We ran HSE03 on Sc2Co (I4/mcm) and found that its electronic DOS in a window of about ±0.2 eV centered on the Fermi energy is 0.927 states/eV per atom.
We ran optB88-vdW on TiV5Sn2 (P-4m2, #115) and found that its electronic DOS in a window of about ±0.2 eV centered on the Fermi energy is 1.634 states/eV per atom.
When Ta2W2Ag (I4/mmm, #139) is calculated with vdW-DF2 (remark: doubtful: it relaxed to a cell whose proportions differ from the given one's by over 8%), the electronic DOS in a window of about ±0.2 eV centered on the Fermi energy is 1.023 states/eV per atom.
We ran rSCAN on Hf2Nb2VN5 (P3m1, #156) and found that its electronic DOS in a window of about ±0.2 eV centered on the Fermi energy is 0.351 states/eV per atom.
When FeNi3Al4 (P4/mmm, #123) (ε_biax = +2.4% in the (100) plane, all other strains zero) is calculated with DFT-LDA, the electronic DOS in a window of about ±0.2 eV centered on the Fermi energy is 0.610 states/eV per atom.
When CoPdZn2N (P4/mmm, #123) is calculated with r²SCAN, the electronic DOS in a window of about ±0.2 eV centered on the Fermi energy is 0.509 states/eV per atom.
We ran GGA-PBEsol on VMo3Ga2C2 (P3m1) and found that its electronic DOS in a window of about ±0.2 eV centered on the Fermi energy is 0.662 states/eV per atom, its GH is 109.9 GPa, its polycrystalline Young's modulus (Hill) is 278.2 GPa, its C11 is 313.5 GPa, its C12 is 93.60 GPa and its C13 is 166.8 GPa.
We ran GGA-PBEsol on YScSi (P4/nmm, #129) and found that its electronic DOS in a window of about ±0.2 eV centered on the Fermi energy is 1.224 states/eV per atom, its GH is 51.92 GPa, its polycrystalline Young's modulus (Hill) is 128.2 GPa, its C11 is 124.4 GPa, its C12 is 62.38 GPa and its C13 is 42.43 GPa.
We ran HSE12s on ZrRhPt (P63/mmc) and found that its electronic DOS in a window of about ±0.2 eV centered on the Fermi energy is 0.483 states/eV per atom.
We ran HSE on MgSc2In (P4/mmm) and found that its electronic DOS in a window of about ±0.2 eV centered on the Fermi energy is 0.500 states/eV per atom, its avg. Fermi velocity vF is 4.421 10⁵ m/s, its GH is 43.30 GPa, its polycrystalline Young's modulus (Hill) is 105.8 GPa, its C11 is 114.6 GPa and its C12 is 24.75 GPa.
We ran r²SCAN on Ti4TaC4 (I4/m, #87) and found that its electronic DOS in a window of about ±0.2 eV centered on the Fermi energy is 0.395 states/eV per atom.
When ZnHfSb (P4/nmm, #129) is calculated with r²SCAN+SOC, the electronic DOS in a window of about ±0.2 eV centered on the Fermi energy is 0.379 states/eV per atom.
When Ta3Nb5Pt2 (Amm2) (+2.4% shear strain between [010] and [100]) is calculated with HISS, the electronic DOS in a window of about ±0.2 eV centered on the Fermi energy is 0.775 states/eV per atom, the strain energy per atom is 1.539 meV/atom and the shear stress is 1.094 GPa.
When NiAgAl4 (P4/mmm, #123) is calculated with DFT-LDA, the electronic DOS in a window of about ±0.2 eV centered on the Fermi energy is 0.350 states/eV per atom, the GH is 46.45 GPa, the polycrystalline Young's modulus (Hill) is 122.1 GPa, the C11 is 171.6 GPa, the C12 is 73.65 GPa and the C13 is 87.27 GPa.
When SiB (R3m, #160) is calculated with r²SCAN, the electronic DOS in a window of about ±0.2 eV centered on the Fermi energy is 0.213 states/eV per atom, the avg. Fermi velocity vF is 13.33 10⁵ m/s, the Drude ħω_p (rms average over x, y and z) is 10.30 eV, the in-plane Drude plasma frequency is 10.48 eV, the Drude ħω_p (c-axis component) is 9.943 eV and the orientationally averaged ρλ figure of merit is 6.808 10⁻¹⁶ Ω m².
When V5Al (Cmmm, #65) (10 GPa) is calculated with HSE, the electronic DOS in a window of about ±0.2 eV centered on the Fermi energy is 0.562 states/eV per atom.
When AlLa2 (P4/mmm, #123) is calculated with GGA-PBEsol, the electronic DOS in a window of about ±0.2 eV centered on the Fermi energy is 1.012 states/eV per atom, the Drude ħω_p (rms average over x, y and z) is 3.438 eV, the in-plane Drude plasma frequency is 3.685 eV, the Drude ħω_p (c-axis component) is 2.882 eV, the orientationally averaged ρλ figure of merit is 16.38 10⁻¹⁶ Ω m² and the ab-plane ρ × λ is 13.95 10⁻¹⁶ Ω m².
When delafossite PtCoO2 ((0001)-plane biaxial strain: +2.4%) is calculated with HSE, the electronic DOS in a window of about ±0.2 eV centered on the Fermi energy is 0.060 states/eV per atom, the strain energy per atom is 17.55 meV/atom and the avg. in-plane stress (+ = tension) is 10.91 GPa.
When HfV3Ru4 (P4/mmm, #123) is calculated with GGA-PBEsol, the electronic DOS in a window of about ±0.2 eV centered on the Fermi energy is 1.189 states/eV per atom, the spin polarization near the Fermi level is 40.07 %, the GH is 78.31 GPa, the polycrystalline Young's modulus (Hill) is 212.1 GPa, the C11 is 354.1 GPa and the C12 is 188.6 GPa.
When HfWGe2Si2 (P4mm, #99) (same cell size and shape as NbWGe2Si2) is calculated with HSE, the electronic DOS in a window of about ±0.2 eV centered on the Fermi energy is 0.233 states/eV per atom.
When La2ZnSn (Pmm2, #25) is calculated with WC, the electronic DOS in a window of about ±0.2 eV centered on the Fermi energy is 0.690 states/eV per atom and the avg. Fermi velocity vF is 2.822 10⁵ m/s.
When Ga5Si (P-62m, #189) (same cell size and shape as Al5Si) is calculated with HSE, the electronic DOS in a window of about ±0.2 eV centered on the Fermi energy is 0.319 states/eV per atom.
We ran HSE06+D3(BJ) on Hf3Te2 (I4/mmm, #139) and found that its electronic DOS in a window of about ±0.2 eV centered on the Fermi energy is 0.300 states/eV per atom.
We ran r²SCAN+SOC on Ti2HfNbC4 (P4mm) (on the lattice of Ti2TaNbC4) and found that its electronic DOS in a window of about ±0.2 eV centered on the Fermi energy is 0.223 states/eV per atom.
We ran vdW-DF-C09 on Zr4PtGa (I422, #97) and found that its electronic DOS in a window of about ±0.2 eV centered on the Fermi energy is 1.000 states/eV per atom.
We ran rMS-RPBEl on RuCoNiAl3 (P4mm, #99) ((110)-plane biaxial strain: -1%) and found that its electronic DOS in a window of about ±0.2 eV centered on the Fermi energy is 0.347 states/eV per atom, its strain energy per atom is 3.372 meV/atom and its avg. in-plane stress (+ = tension) is -4.358 GPa.
When RhCuAl6 (Cmmm, #65) is calculated with WC, the electronic DOS in a window of about ±0.2 eV centered on the Fermi energy is 0.383 states/eV per atom.
We ran r²SCAN on Cd2SnPbGe2P2As2 (P1, #1) (ε_biax = +1.6% in the (100) plane, all other strains zero) and found that its electronic DOS in a window of about ±0.2 eV centered on the Fermi energy is 0.071 states/eV per atom, its strain energy per atom is 4.778 meV/atom and its avg. in-plane stress (+ = tension) is 1.860 GPa.
When Nb6CN2 (P-31m) is calculated with r²SCAN, the electronic DOS in a window of about ±0.2 eV centered on the Fermi energy is 0.336 states/eV per atom.
When ZrWNb2 (Fm-3m, #225) (same cell size and shape as ZrWMo2) is calculated with DFT-LDA, the electronic DOS in a window of about ±0.2 eV centered on the Fermi energy is 1.162 states/eV per atom and the avg. Fermi velocity vF is 5.477 10⁵ m/s.
We ran r²SCAN on MnFeNi (Imm2, #44) and found that its electronic DOS in a window of about ±0.2 eV centered on the Fermi energy is 0.737 states/eV per atom, its avg. Fermi velocity vF is 3.198 10⁵ m/s, its spin polarization near the Fermi level is -65.19 % and its maximum spin magnetic moment on a single atom is 3.393 μB.
We ran GGA-PBEsol on ZrTiSi (I4/mmm, #139) ((001)-plane biaxial strain: -1.2%) and found that its electronic DOS in a window of about ±0.2 eV centered on the Fermi energy is 0.818 states/eV per atom, its strain energy per atom is 4.563 meV/atom and its avg. in-plane stress (+ = tension) is -3.687 GPa.